{"compound": "orthorhombic Cd₄MgSe₂Te₃", "space_group": "Imm2", "method": "r²SCAN", "mean atomic volume [A^3/atom]": 32.3}
{"compound": "hexagonal TiRhGe", "space_group": "P6₃/mmc", "method": "GGA-PBEsol", "mean atomic volume [A^3/atom]": 14.4}
{"compound": "orthorhombic LiSi₂P₃", "space_group": "Imm2", "method": "optB86b-vdW", "mean atomic volume [A^3/atom]": 19.0}
{"compound": "tetragonal SrLa₂Se₂F₄", "space_group": "I4/mmm", "method": "GGA-PBEsol", "mean atomic volume [A^3/atom]": 18.6}